r2SCAN run on LaBi [Fm-3m] finished: relative energy of the zinc-blende phase = 555 meV atom⁻¹
r2SCAN+rVV10 run on rock-salt YP finished: relative energy of the zinc-blende phase = 610 meV atom⁻¹
r2SCAN run on NaCl-type LaSb finished: relative energy of the zinc-blende phase = 564 meV atom⁻¹